First-principles data

Compound; Space group; Functional; V/N [Å³/atom]
Cu3Mg2Ni; R-3m; HSE06; 14.2